Simulation summary

NaLa(CN₂)₂(112) surface [I422, no. 97]; r²SCAN; E_surf 0.59 J m-2